Computed values

Mn2CoMg (F-43m, cubic), at the lattice parameters of Mn2CoAl | HSE06 (remark: doubtful) | highest spin moment of any atom 3.845 Bohr magnetons
AlAsSiS (P3m1, trigonal) | r2SCAN+D3(BJ) | formation energy per atom -0.58 eV atom⁻¹
Hf2Nb3N4 (P-3m1), on the lattice of Hf2Zr3N4 | r2SCAN-L | DOS near E_F (about ±0.2 eV) 0.376 states/eV per atom
Mg4S2I3Br (Cm, monoclinic) | HSE06+D3(BJ) | computed E_gap 3.32 eV
Er2Zr2O7 (C2/m, monoclinic) | PBEsol | net magnetic moment μ 0.55 μB per atom
HfSi2O6 (C222, orthorhombic) | HSE06@PBE | computed E_gap 6.72 eV
Ti8Ru3Pd (P4/mmm, tetragonal) | HSE06 | atomic volume 15.2 Å^3/atom
SrMg2Bi2O8 (R-3, rhombohedral) | MACE-MPA-0 (machine-learned potential) | G_H 14.36 GPa | Young's modulus (Voigt–Reuss–Hill average) 39.33 GPa | elastic stiffness constant C11 111.0 GPa | elastic stiffness constant C12 62.11 GPa | elastic stiffness constant C13 29.96 GPa | elastic stiffness constant C33 47.73 GPa
CaLa2RhO6 (R-3), -0.75% biaxial strain in the (0001) plane | r2SCAN | unit-cell edge length a 5.851 Å | c lattice constant 13.66 Å | density 6.356 g/cm³ | average nearest-neighbor distance 2.091 Å | minimum distance from Rh to its nearest neighbors 1.990 Å | longest center-to-vertex distance in the Rh coordination polyhedron 1.990 Å
Hf2Ti2Cr3N7 (R3m, rhombohedral), under 6 GPa | TM | DOS near E_F (about ±0.4 eV) 0.276 states/eV per atom | near-E_F spin polarization -40.05 % | highest spin moment of any atom 2.207 Bohr magnetons
Nb5WSi4 (P4/mmm, tetragonal) | r2SCAN | DOS near E_F (about ±0.2 eV) 0.643 states/eV per atom
Ti4RuCo4Ni (P4/mmm) | r2SCAN (remark: doubtful: it includes the strain energy of another functional's geometry) | formation energy per atom -0.29 eV atom⁻¹
ZrWSnS6 (P3m1, trigonal) | LDA | DOS near E_F (about ±0.2 eV) 0.228 states/eV per atom
UFe2Ge2 (I4/mmm) | PBEsol | near-E_F spin polarization 47.29 % | highest spin moment of any atom 1.367 Bohr magnetons
Zr3Pt2NiGe3 (P3m1, trigonal), (11-20) plane strained biaxially by +0.5% | HSE06 | atomic volume 18.6 Å^3/atom
NbSn3S2Se6 (P2/m) | HSE06 | computed E_gap 0.00 eV